PBEsol predicts that Mg3HgTe3Se [R3m] has an aggregate compressional wave velocity VP of 3.384 km/s, a polycrystalline transverse sound velocity of 1.623 km/s and a Debye temperature from elastic wave velocities of 171.6 K.